formula  theory  field gradient Vzz (Hg) [×10²¹ V/m²]  field gradient's asymmetry (Hg)  quadrupole coupling size (Hg) [MHz]  highest NQR line (Hg) [MHz]
wurtzite-stannite SnHgAg2Se4  r2SCAN+rVV10  7.38  0.84  69.1  38.4